First-principles data

## W(NtBu)2(NMe2)2 adsorbed on bare Cu(111), molecularly adsorbed at 0.67 per nm²
r2SCAN+rVV10 results
length of the shortest adsorbate-to-surface N-Cu bond: 2.10 angstrom
largest Δd(W-N) on adsorption: 0.094 angstrom
largest Δd(C-N) on adsorption: 0.032 angstrom
largest Δd(C-H) on adsorption: 0.012 angstrom